compound	symmetry	method	magnetic moment per atom [μB per atom]
A15 V3Ge	Pm-3n	LDA	0.00